DFT results

- amorphous Al2O3 on amorphous In3GaZn2O8, In atom (bonded to 6 O at 2.12 to 2.28 Å; 6.6 Å into the amorphous In3GaZn2O8 from the interface) in a stack: r²SCAN ΔSCF on HSE06 geometries (remark: atoms' shifts narrowly missed their lab check; one small model of the interface) ΔE_B(In 3d) referenced to the average line position inside the a-In3GaZn2O8 layer -0.33 eV
- amorphous ternary oxide containing indium and gallium in a mole ratio of 1 to 1, In atom (with a share of the trapped electrons; neighbours O at 2.16, 2.18, 2.23 and 2.32 Å; nearest metal In at 2.94 Å; 2.05 Å from the defect) at an O vacancy (charge 0; the missing O was bonded to 4 In; nearest metals In at 1.7 Å, In at 2.1 Å, In at 2.5 Å, In at 2.6 Å and Ga at 3.8 Å): HSE06 ΔSCF on r²SCAN geometries (remark: not checked against measurements; a learned potential made the glass; includes a lasting rearrangement of the glass) E_B(In 3d) − ⟨E_B(In 3d, defect-free film)⟩ -0.48 eV